compound & case & theory & remark & maximum stable charge state [e] & lowest stable charge state [e] \\
\hline
zinc-blende indium(III) arsenide & tantalum at an interstitial site (Ta$_{i}$) & DD-RSH-CAM & a lower state may be missing; this method missed its lab check & 4 & 0.00 \\